First-principles data

compound  space group  case  method  remark  result
Ta2Mo3S5Se5  Cm  sheet, 2 layers  HISS  -  density of states within about 0.2 eV of the Fermi energy 0.267 states/eV per atom
MnAl₃  #139  Ga-on-Al substitution (site 1 of 2), 1 in 27  r2SCAN  -  total spin moment ms of the cell 17.57 μ_B; maximum local spin moment 2.332 μ_B
KMo₂O₂Cl₇  #15  -  WC  doubtful: it includes the strain energy of another functional's geometry  E_f -1.47 eV per atom
TiPt₆Ga  #123  neutral N interstitial, 32-atom cell, from the pure elements  r2SCAN  -  formation energy E_f 2.63 eV
SrRh₆GeAs₃  #187  neutral Ge antisite on the As site, 33-atom cell  r2SCAN  -  average nearest-neighbor outward relaxation at the defect site 0.008 angstrom; maximum change in position of a host atom 0.027 angstrom
SrO (101̄1) surface  #194  14.9 Å film  HSE06  -  VBM depth below vacuum 5.26 eV
TlHfS₂F (010) surface  #11  3.6 Å film  r2SCAN  -  VBM depth below vacuum 6.45 eV
MgBi₄O₈  #1  -  GW (G0W0 from r2SCAN)  doubtful  calculated width of the largest electronic gap close to EF 1.707 eV